We ran r²SCAN+U+rVV10 on sodium orthoniobate (space group Pmn2$_1$) and found that its net spin moment is 0.00 μ_B/atom.
When erbium oxyhydroxide (space group P2$_1$/m) is calculated with r²SCAN+rVV10 (remark: 4f moments left out), the net spin moment is 0.00 μ_B/atom.
We ran HSE06 on LaInO (space group Cmcm) and found that its net spin moment is 0.00 μ_B/atom.
We ran r2SCAN on HfPd$_{15}$Pb$_4$ (space group P4/mmm) and found that its net spin moment is 0.00 μ_B/atom.
When Y2Ni2In (space group Cmmm) is calculated with r2SCAN, the net spin moment is 0.00 μ_B/atom.
When zinc aluminate spinel is calculated with r²SCAN+U, the net spin moment is 0.00 μ_B/atom.
When TaSb$_3$O$_8$ (space group Pc) is calculated with r2SCAN, the net spin moment is 0.00 μ_B/atom.
We ran HSE06 on Ba$_2$PbTeO$_6$ (space group C2/m) and found that its net spin moment is 0.00 μ_B/atom.
When Bi2Sn2Te5 (space group P-3m1) is calculated with HSE06+D3, the net spin moment is 0.00 μ_B/atom.
We ran r2SCAN on Sc2CuGa3 (space group Pmm2) and found that its net spin moment is 0.00 μ_B/atom.
We ran r2SCAN on La$_3$TlC (space group Pm$\bar{3}$m) and found that its net spin moment is 0.00 μ_B/atom.
We ran r²SCAN+rVV10 on Sn$_5$Te$_4$S (space group R3m) and found that its net spin moment is 0.00 μ_B/atom.